orthorhombic RhCuZr2 [Cmmm], SL with (m, n) = (2, 2) by r2SCAN → density of states within about 0.4 eV of the Fermi level 0.778 states/eV per atom, spin polarisation near the Fermi level -6.00 %, largest spin moment on one atom 0.328 μB
tetragonal Pt4Co3Mo [I4/mmm] by PBEsol → density of states within about 0.4 eV of the Fermi level 1.194 states/eV per atom, spin polarisation near the Fermi level -34.50 %, largest spin moment on one atom 1.808 μB
hexagonal In2N [P63mc] by r2SCAN → energy of formation 0.20 eV/atom
orthorhombic Al4CuNiCo2 [Pmm2] by r2SCAN → computed band gap 0.00 eV
orthorhombic RhIrV2 [Cmmm], SL with (m, n) = (2, 2) by PET-OMat-S (machine-learned potential) → volume 13.8 Å³/atom
cubic WTi [Pm-3m] by r2SCAN → energy of formation 0.12 eV/atom
Cs2BaSrSb2 [Pccm], 1 + 1 superlattice by HSE06 → hole mass (harmonic mean over directions) 1.023 m_e
tetragonal Cu2AgBr4 [P-42m] by r2SCAN → energy of formation -0.52 eV/atom
FrCsPtH2 [I4mm], 1 + 1 superlattice by PET-MAD-S 1.6+D3(BJ) (machine-learned potential) → bulk modulus 15 GPa
monoclinic CoSrBaGe [Pm], SL with (m, n) = (2, 2) by PET-OMat-S (machine-learned potential) → energy of formation -0.22 eV/atom
tetragonal NiPtIr2 [I-4m2] by r2SCAN → energy of formation 0.01 eV/atom
cubic Ni3CoSe4 [P-43m] by PBEsol+DMFT → largest lasting moment of a d shell in the paramagnet 0.481 μB, largest instantaneous moment of a d shell 1.567 μB, mass enhancement of the quasiparticles 1.476